Calculated properties

| Formula | Symmetry | Method | Result |
|---|---|---|---|
| K2RaTa2O7 | I4/mmm | DFT (r2SCAN) | average Bader charge of K 0.85 e; average Bader charge of Ra 1.61 e; average Bader charge of Ta 2.96 e; average Bader charge of O -1.32 e |
| BaNiIn | C2/m | DFT (r2SCAN) | atomic volume 28.0 Å3/atom |
| PdTeBrCl | P-1 | r2SCAN+rVV10 | principal component of the electric field gradient at the chlorine site 21.8 ×10²¹ V/m²; Cl quadrupolar asymmetry parameter ηQ 0.17; Cl quadrupolar coupling constant CQ (absolute value) 43.1 MHz; highest ν_NQR(Cl) 21.7 MHz |
| LiZr5P6 | C2/m | DFT (r2SCAN) | real permittivity ε′ at 633 nm 5.3; Im(ε) at 633 nm 11 |
| Ni3VSe2S2 | Cmm2 | DFT (r2SCAN) | mean Bader atomic volume of nickel 13.3 Å3; mean Bader atomic volume of vanadium 9.4 Å3; mean Bader atomic volume of selenium 27.2 Å3; mean Bader atomic volume of sulfur 24.0 Å3 |
| Sc4CuAg3 | P4/mmm | DFT (r2SCAN) | atomic volume 19.2 Å3/atom |
| Sc12Cu6Sn | Im-3 | DFT (r2SCAN) | average Bader charge of Sc 1.24 e; average Bader charge of Cu -1.90 e; average Bader charge of Sn -2.58 e |
| RbTl2BSe3 | P21/m | r2SCAN+rVV10 shifted to the HSE06 gap | n (λ = 589 nm, E at 41° to c) 2.66; refractive index at 589 nm for light polarized at 47° to a 3.01; n (E ∥ b, λ = 589 nm) 3.43 |